{"compound": "BI* + H* -> HI* + B* step on the Mo(321) slab", "method": "rev-vdW-DF2", "remark": "this method missed its lab check; only an estimate, as no saddle converged; the top lies below the separated reactants or products", "transition-state energy relative to the separately adsorbed reactants [eV]": 0.41}
{"compound": "reaction Ru(C2H5)Cp(CO)2* + H* → Ru(C2H5)(CO)2* + CpH* on Ru(0001) precovered with 10.1 H per nm²", "system": "lateral cell area: 1.59 nm²", "method": "rev-vdW-DF2", "remark": "this method missed its lab check on clean surfaces' barriers; the layer rearranges into a higher form than its reference, and a lower one may exist; the search may have missed a lower arrangement of the layer; a lower path, on which other bonds change too, may exist; only an estimate, as no saddle converged", "transition-state energy relative to the separately adsorbed reactants [eV]": 2.15}
{"compound": "the reaction hfac* + CH3CH2OH* → Hhfac* + CH3CH2O* on Rh(111)", "system": "Hhfac: hexafluoroacetylacetone (enol), hfac: hexafluoroacetylacetonate", "method": "RPBE//rev-vdW-DF2", "remark": "a lower minimum lies just before the saddle", "transition-state energy relative to the separately adsorbed reactants [eV]": 0.28}